Computed values

r2SCAN+rVV10 predicts that single Pt adatom on a free-standing pristine 1T-ZrS2 monolayer (remark: not checked against measurements; may not be converged) has a penetration barrier through the sheet from the landing site of 2.30 eV.

DD-RSH-CAM gives O(N) in InN (remark: a further charge may be stable; this method missed its lab check) a highest thermodynamically stable charge state of 1 e and a lowest stable charge state of 0.00 e.

transition-state theory on r2SCAN+rVV10 gives the reaction O-H* + HfCl4 → O-HfCl3* + HCl on hydroxylated hexagonal La2O3(0001) slab with a surface OH concentration of 10.0 nm⁻² (10 Pa gas pressure, 1.20 nm² cell) (remark: this method missed its lab check on sticking probabilities; a higher saddle may lie on the way; includes a rearrangement of the surface; other bonds change too; the saddle may be that of another motion; the slab has a lower form; the surface has many forms, and lower ones may exist; with estimated vibrations) a log10 of the net rate per site in s⁻¹ at 150 °C, ignoring competing reactions of -3.5, a log10 of the net rate per site in s⁻¹ at 250 °C, ignoring competing reactions of -0.4, a log10 of the net rate per site in s⁻¹ at 350 °C, ignoring competing reactions of 1.7 and a log10 of the net rate per site in s⁻¹ at 450 °C, ignoring competing reactions of 3.2.

PBEsol (partly with r2SCAN force constants) + T-matrix and Boltzmann transport predicts that Co on C's site in 4H-SiC (P63mc) (4H polytype, quasi-cubic (k) C site, charge +1, Co relaxed off the site, like an interstitial beside a vacancy, no free-carrier scattering, 1e20 defects/cm³) (remark: the same calculation in r2SCAN missed its lab check on dopants that give free carriers; the defect's scattering is probably a little low; from a small supercell, whose images affect the defect strongly; rough, as a distortion around the defect is nearly unstable) has an average rate of phonon scattering by defects at 2 THz from bond-stiffness changes alone of 2.0 ns⁻¹, an average rate of phonon scattering by defects at 3 THz from bond-stiffness changes alone of 45 ns⁻¹, an average rate of phonon scattering by defects at 4 THz from bond-stiffness changes alone of 190 ns⁻¹, an average rate of phonon scattering by defects at 6 THz from bond-stiffness changes alone of 46 ns⁻¹, an average rate of phonon scattering by defects at 8 THz from bond-stiffness changes alone of 130 ns⁻¹ and an average rate of phonon scattering by defects at 12 THz from bond-stiffness changes alone of 140 ns⁻¹.

r2SCAN + Boltzmann transport with a constant mean free path predicts that LaZn5 (P6/mmm) (r2SCAN-relaxed structure) (remark: this method missed its lab check) has an effective carrier density derived from the magnitude of the averaged Hall coefficient at 295 K of 2.40 ×10²² cm⁻³ and a Hall mobility μH at 295 K per nanometer of mean free path of 1.52 cm²/(V s).

PBEsol + transition-state theory with r2SCAN vibrations gives CoSi (P213) (off-stoichiometric, +0.2 at.% Si) (remark: the same calculation in r2SCAN missed its lab check on diffusion in compounds; a lower path may exist) an activation energy for net-transport (non-tracer) diffusion of whole formula units at 300 °C of 4.29 eV, a log10 of the mass-transport (not tracer) diffusion coefficient of whole formula units in cm²/s at 100 °C of -55.2, a log10 of the mass-transport (not tracer) diffusion coefficient of whole formula units in cm²/s at 300 °C of -35.0 and a log10 of the mass-transport (not tracer) diffusion coefficient of whole formula units in cm²/s at 400 °C of -29.4.

r2SCAN ΔSCF on r2SCAN+rVV10 geometries predicts that a surface Ti atom (bonded to 5 N, and to O of the adsorbate; 0.5 Å above the adsorbate-free surface's top heavy atom) beside reacted N2O (split into N2 (on Ti) and O (on Ti)) on bare TiN (100) substrate (adsorption density 0.86 nm⁻²) (remark: its lab check passed, but had no case like this; other products may be lower) has a ΔEB(Ti 2p3/2) relative to the substrate line of 0.37 eV, a ΔBE_initial(Ti 2p3/2) vs. substrate peak of -0.53 eV and a relaxation contribution to the Ti 2p3/2 chemical shift with respect to the substrate peak of 0.90 eV.

HSE06 ΔSCF on r2SCAN geometries predicts that H(i) in GaN (charge -1, atom: N with 4 Ga at 1.91 to 1.97 Å, 2.4 Å from the defect) (remark: such values missed their lab check) has a ΔEB(N 1s) relative to the perfect crystal of -0.82 eV.

PBEsol on r2SCAN geometries gives Ta(Si) in MoSi2 (I4/mmm) (remark: not checked against measurements; may not be converged with the cell's size) an E_sol(Ta), μ_Ta = E_bulk(Ta), μ_Si = E_bulk(Si) of 2.56 eV.

HSE06 ΔSCF predicts that an Al atom (bonded to 1 H at 1.62 Å and 3 O at 1.73 to 1.82 Å; bonded to the added H; 4.6 Å into the amorphous Al2O3 from the interface) at interstitial H (charge -1; 5.4 Å into the amorphous Al2O3 from the interface) in a stack of amorphous Al2O3/amorphous SiO2 heterostructure (remark: atoms' shifts narrowly missed their lab check; one small model of the interface; includes a wider rearrangement of the stack; atoms move off their sites; the frozen core made Al's shifts 12% off in test molecules) has an Al 2p core-level shift (CLS) referenced to the same atom in the defect-free cell of -1.27 eV.

r2SCAN + a wind-force scattering model predicts that the vacancy-mediated jump of one Pd solute atom into an adjacent vacant Ru site in Ru (P63/mmc) (jump distance 2.7 Å, fractional displacement (1, 1, 0)) (remark: this method missed its lab check; its sign is often wrong in transition metals) has a wind effective valence times resistivity, K, with the current parallel to the atomic jump (negative sign for a wind force along the electron flow) of -35 uOhm cm.

PBEsol predicts that rock salt AlN with Be on 16.7% of the cation sites and Hf on 16.7% of the cation sites (stress-free, one quasi-random Al32Be8Hf8N48 cell) (remark: the same calculation in HSE06 missed its lab check) has a theoretical energy band gap (counting any defect levels) of 1.94 eV.

r2SCAN+rVV10 gives the band of the symmetric C-H stretch of CH3 bonded to N (4 modes per cell) at the reacting site before the step O-Hf(C5H5)(NMe2)2* → O-HfH(C5H5)(NMe2)* + MeN=CH2 (earlier: HfCp(NMe2)3 binds at O-H and loses NMe2 as HNMe2) on SiO2(101) (α-cristobalite, 4.9 single silanols/nm²) (in-plane cell area of 1.6 nm²) (remark: such values missed their lab check in r2SCAN+rVV10) an intensity-weighted band centre (harmonic) of 2950 cm⁻¹, an anharmonicity-corrected wavenumber (Morse model) of 2819 cm⁻¹ and a harmonic frequency of the deuterated isotopologue (D replacing H) of 2120 cm⁻¹.

optB88-vdW//rev-vdW-DF2 predicts that NH2/CoAl(110), Al/Co-terminated surface (in-plane cell area 0.91 nm²) (remark: not checked against measurements; the surface itself rearranges; at best metastable in rev-vdW-DF2) has an E_f per adsorbate at 14.3 nm⁻² (average, referenced to NH3(g) and H2(g)) of -0.05 eV and an E_f per adsorbate at 15.4 nm⁻² (average, referenced to NH3(g) and H2(g)) of 0.18 eV.

LAK predicts that YIr2Si2 (P4/nmm) (r2SCAN-relaxed structure) has a ρ₀λ product along a (constant mean free path approximation) of 11.9 ×10⁻¹⁶ Ω m², a (ρ₀λ)_c, constant mean free path of 45.6 ×10⁻¹⁶ Ω m² and a constant-mean-free-path ρλ (harmonic mean over the three principal axes) of 15.8 ×10⁻¹⁶ Ω m².

transition-state theory on RPBE//r2SCAN+rVV10 gives the reaction Zn (adatom) + Ga (top layer) → Zn (top layer) + Ga (adatom) (an adatom's exchange into the top layer) on bare GaAs(110) surface (A = 1.35 nm² per surface cell) (remark: not checked against measurements) a log10(k/s⁻¹) at 400 °C of 4.7, a log10(k/s⁻¹) at 550 °C of 6.2 and a log10(k/s⁻¹) at 700 °C of 7.2.